tetragonal BaO₁₀ (P4/mcc) by PBE+D3(BJ) → volume 14.3 Å³ per atom
monoclinic InAlB₄N₆ (Cm) by PBE → volume 9.9 Å³ per atom